A Zn atom (bonded to 5 O; 2.32 Å from the defect) at interstitial H (charge -1; as H on metal; nearest metals Ga at 1.6 Å, Zn at 2.3 Å, Zn at 2.5 Å, In at 3.1 Å and Ga at 3.1 Å) in melt-quenched amorphous InGaZnO₄ (quench rate 270 K/ps) was studied in LAK on r2SCAN geometries (remark: such values missed their lab check; a learned potential made the glass; usually not the lowest form at this charge; the sign means little, as η is near 1), where its zinc-67 quadrupolar coupling C_Q equals 24.4 MHz. Within HSE06 on r2SCAN geometries, a Zn atom (bonded to 5 O; 3.87 Å from the defect) at interstitial H (charge -1; as a hydroxyl; nearest metals Zn at 2.3 Å, Zn at 2.3 Å, Ga at 2.5 Å, Ga at 2.8 Å and In at 3.0 Å) in amorphous oxide with a metal composition of In:Ga:Zn = 1:1:2 (remark: such values missed their lab check; a learned potential made the glass; metals trap two of the electrons, and in HSE06 such forms are almost never as stable as charge +1; the sign means little, as η is near 1) is found to have a zinc-67 quadrupolar coupling C_Q of 17.3 MHz. A Zn atom (bonded to 4 O; 3.97 Å from the defect) at interstitial H (charge -1; as a hydroxyl; nearest metals In at 2.5 Å, Zn at 2.7 Å, Zn at 2.7 Å, Zn at 2.7 Å and Zn at 2.7 Å) in amorphous oxide with a metal composition of In:Ga:Zn = 1:1:4 was studied in HSE06 on r2SCAN geometries (remark: such values missed their lab check; a learned potential made the glass; metals trap two of the electrons, and in HSE06 such forms are almost never as stable as charge +1; includes a lasting rearrangement of the glass), where its zinc-67 quadrupolar coupling C_Q equals -24.0 MHz. A Zn atom (bonded to 4 O; 3.96 Å from the defect) at an O vacancy holding one H (charge -1; as H on metal; the missing O was bonded to 2 In, 1 Ga and 1 Zn; nearest metals In at 1.8 Å, In at 1.9 Å, In at 2.7 Å, In at 3.3 Å and Ga at 3.6 Å) in amorphous oxide with a metal composition of In:Ga:Zn = 5:1:3 was studied in r2SCAN (remark: such values missed their lab check; a learned potential made the glass; it may ionize in a larger cell; metals trap two of the electrons, and in HSE06 such forms are almost never as stable as charge +1), where its zinc-67 quadrupolar coupling C_Q equals 13.1 MHz and its quadrupolar asymmetry parameter ηQ equals 0.73. Within LAK on r2SCAN geometries, a Zn atom (bonded to 4 O; to 5 O without the defect; 2.66 Å from the defect) at an O vacancy holding two H (charge +2; as one H on metal and a hydroxyl; the missing O was bonded to 4 In; nearest metals In at 1.9 Å, In at 2.2 Å, In at 2.3 Å, In at 2.3 Å and Zn at 3.5 Å) in amorphous In-Zn oxide (In:Zn = 1:1) (remark: such values missed their lab check; a learned potential made the glass) is found to have a zinc-67 quadrupolar coupling C_Q of -26.8 MHz. A Zn atom (bonded to 4 O; 2.97 Å from the defect) at interstitial H (charge -1; as a hydroxyl; nearest metals In at 2.6 Å, In at 2.6 Å, Zn at 2.7 Å, Zn at 2.8 Å and Zn at 3.0 Å) in amorphous oxide with a metal composition of In:Ga:Zn = 2:1:2 was studied in r2SCAN (remark: such values missed their lab check; a learned potential made the glass; it may ionize in a larger cell; metals trap two of the electrons, and in HSE06 such forms are almost never as stable as charge +1; includes a lasting rearrangement of the glass), where its zinc-67 quadrupolar coupling C_Q equals -21.5 MHz and its quadrupolar asymmetry parameter ηQ equals 0.52. A Zn atom (bonded to 4 O; 3.08 Å from the defect) at an O vacancy (charge 0; the missing O was bonded to 2 In, 1 Ga and 1 Zn; nearest metals Ga at 1.7 Å, In at 2.0 Å, In at 2.2 Å, Zn at 2.2 Å and Zn at 3.1 Å) in amorphous In-Ga-Zn oxide (In:Ga:Zn = 2:1:1) was studied in LAK on r2SCAN geometries (remark: such values missed their lab check; a learned potential made the glass; it may ionize in a larger cell), where its zinc-67 quadrupolar coupling C_Q equals 23.5 MHz. A Zn atom (bonded to 4 O at 1.86 to 2.01 Å) in amorphous In-Ga-Zn oxide (In:Ga:Zn = 1:4:1) (defect-free, quenched sample 1) was studied in r2SCAN (remark: such values missed their lab check; a learned potential made the glass), where its zinc-67 quadrupolar coupling C_Q equals -22.5 MHz and its quadrupolar asymmetry parameter ηQ equals 0.32. Within r2SCAN with semicore states, a Zn atom (bonded to 4 O at 1.90 to 2.07 Å) in amorphous oxide with a metal composition of In:Ga:Zn = 1:3:6 (defect-free, quenched sample 4) (remark: such values missed their lab check; a learned potential made the glass; the sign means little, as η is near 1) is found to have a zinc-67 quadrupolar coupling C_Q of 20.9 MHz. Within HSE06 on r2SCAN geometries, a Zn atom (bonded to 5 O at 2.02 to 2.12 Å) in amorphous oxide with a metal composition of In:Ga:Zn = 5:1:6 (defect-free, quenched sample 3) (remark: such values missed their lab check; a learned potential made the glass) is found to have a zinc-67 quadrupolar coupling C_Q of 12.0 MHz. A Zn atom (bonded to 4 O at 1.91 to 2.12 Å) in amorphous In-Zn oxide (In:Zn = 1:5) (defect-free, quenched sample 2) was studied in LAK on r2SCAN geometries (remark: such values missed their lab check; a learned potential made the glass), where its zinc-67 quadrupolar coupling C_Q equals 26.6 MHz. Within HSE06 on r2SCAN geometries, a Zn atom (bonded to 4 O at 1.92 to 2.15 Å) in amorphous InZnO_x (In/Zn = 1/3) (defect-free, quenched sample 3) (remark: such values missed their lab check; a learned potential made the glass) is found to have a zinc-67 quadrupolar coupling C_Q of -26.2 MHz.